Task: estimate the PBE+rVV10L result for AlNiReLu in #216 (remark: doubtful: it includes the strain energy of another functional's geometry).
Answer: formation energy -0.04 eV per atom

Task: estimate the LDA result for Si2CO6 in #5.
Answer: lattice constant a 7.473 Å, lattice constant b 4.802 Å, lattice constant c 5.044 Å and β of the conventional cell 91.25 °

Task: estimate the MACE-MPA-0 (machine-learned potential) result for neutral interstitial H in VTiI6 in #162 (relative to the pure elements, supercell of 24 atoms) (remark: doubtful: it includes the strain energy of another functional's geometry).
Answer: formation energy 0.99 eV

Q: What does PBE give for the (110) face of C (carbon) in #227 (slab thickness 8.8 Å, H-passivated)?
A: The electron affinity is 1.01 eV.